Calculated properties

Calculations on interstitial hydrogen near the interface of SiO₂ on (001) Si under a biaxial compression of 1.5% (1.4 Å into the amorphous SiO2 from interface 1, bonded to 1 Si at charge +1, bonded to 1 O at charge -1) with HSE (remark: one site in one model; one charge is only metastable; its rebonding leaves an atom further out short of a bond; the H stays a proton, with its electrons on the stack's own atoms; this method missed its lab check; includes rebonding) yield a vertical level above valence band of Si (charge 0 to +1) of 0.18 eV, a relaxation energy after the vertical transition (charge 0 to +1) of 1.28 eV and a mass-weighted displacement ΔQ between the charge states (+1/0) of 11.5 amu^½ Å.